Computed values

compound, space group, case, theory, result
GaZn2AgS4, Pmn21, on the lattice of AgCd2GaS4, HSE06@PBE, theoretical smallest direct gap 2.277 eV
NiCoTiSi6, Imm2, -, r2SCAN, theoretical band gap 0.00 eV